First-principles data

According to PBE, the (11-20) surface of NiCuIn (P3m1) (4.2 Å film) (remark: doubtful: it includes the strain energy of another functional's geometry) has a surface energy of 1.0 J/m².